DFT results

hybrid DFT (HSE06) predicts that a N–Ge defect pair (N_{Si}–Ge_{Si}) in elemental silicon-I (charge 0, spin 1/2, about C3v symmetry, nucleus: Si with 4 Si at 2.35 Å, 3.77 Å from the atom with the most spin, mean of 3 alike) (remark: sensitive to the k-mesh) has a net spin on the atom (in its Voronoi cell) of 0.035 electrons, a net s spin on the atom (in its PAW sphere) of 0.003 electrons, a net p spin on the atom (in its PAW sphere) of 0.010 electrons and a net d spin on the atom (in its PAW sphere) of 0.002 electrons.